Calculated properties

orthorhombic VNbO4 (Cmm2), (010) slab, thickness t = 10.0 Å by DFT-r2SCAN => E_vac − EF 5.00 eV
LuLaO2 (R-3m), (11-20) surface, 5.1 Å film by DFT-PBEsol => E_vac − EF 2.96 eV
tetragonal TbTi2Ga4 (I4/mmm), (101) slab, thickness t = 12.6 Å by DFT-PBEsol => E_vac − EF 4.45 eV
tetragonal Y2CuGa (P4/mmm), (110) slab, thickness t = 12.1 Å by DFT-r2SCAN => E_vac − EF 3.51 eV
orthorhombic LaCuIn2 (Cmcm), (001) slab, thickness t = 10.9 Å by DFT-r2SCAN => E_vac − EF 4.07 eV
trigonal ordered TaW4.5Mo0.5 (P-3m1), (10-10) slab, thickness t = 3.9 Å by DFT-r2SCAN => E_vac − EF 4.25 eV
rhombohedral Sn2AsTe (R3m), (11-20) slab, thickness t = 4.1 Å by DFT-PBEsol => E_vac − EF 4.75 eV
tetragonal YScTe (P4/nmm), (100) slab, thickness t = 10.5 Å by DFT-HSE06 => E_vac − EF 3.34 eV
orthorhombic Sc5BiSe4 (Immm), (100) slab, thickness t = 7.8 Å by DFT-HSE06 => E_vac − EF 3.33 eV
Nb2NiAl3 (P63/mmc), (10-10) surface, 13.3 Å film by SOGGA => E_vac − EF 4.07 eV
monoclinic TiTaO4 (P2_1/c), (001) slab, thickness t = 10.1 Å by DFT-PBEsol (remark: doubtful) => E_vac − EF 3.98 eV
monoclinic Y2Cr2CSi2 (C2/m), (100) slab, thickness t = 12.8 Å by r²SCAN+rVV10 (remark: doubtful) => E_vac − EF 3.78 eV
rhombohedral SrMgAgZn (R3m), (11-20) slab, thickness t = 4.7 Å by DFT-r2SCAN => E_vac − EF 3.08 eV
monoclinic Ti6C3O2 (C2/m), (110) slab, thickness t = 8.7 Å by DFT-PBEsol => E_vac − EF 3.19 eV
NbW8 (I4/mmm), (100) surface, 4.8 Å film by DFT-HSE06 => E_vac − EF 3.86 eV
Co4PdNi (Amm2), (110) surface, 6.4 Å film by DFT-HSE06 => E_vac − EF 4.25 eV
Y2FeNiGe4 (Amm2), (010) surface, 4.1 Å film by DFT-PBEsol (remark: doubtful: the cells may differ in a second way, such as a distortion that only some of them made, so their differences needn't come from the stated change) => E_vac − EF 3.75 eV
tetragonal Ti8In (I4/mmm), (100) slab, thickness t = 8.9 Å by DFT-PBEsol => E_vac − EF 3.37 eV
bct Sn (I4/mmm), (101) slab, thickness t = 12.8 Å by r²SCAN+SOC => E_vac − EF 4.13 eV; vs experiment: Sn (β, tetragonal, I41/amd): work function 4.38 eV (photoelectric)
monoclinic Zr5NbC5 (C2/m), (100) slab, thickness t = 9.8 Å by DFT-PBEsol => E_vac − EF 3.43 eV
orthorhombic Ag2Cu7Al3 (Imm2), (010) slab, thickness t = 16.6 Å by HISS => E_vac − EF 4.39 eV
MgZrAg (P4/nmm), (100) surface, 11.5 Å film by r²SCAN+SOC => E_vac − EF 3.45 eV
TaSn2S4Se2, Cl_S (next to 3 Sn) in a sheet, 1 in every 12 substituted by WC (remark: doubtful) => E_vac − EF 5.38 eV
Ir3Rh, slab model of the (0001) surface, around 11 Å in thickness by DFT-PBEsol => E_vac − EF 5.65 eV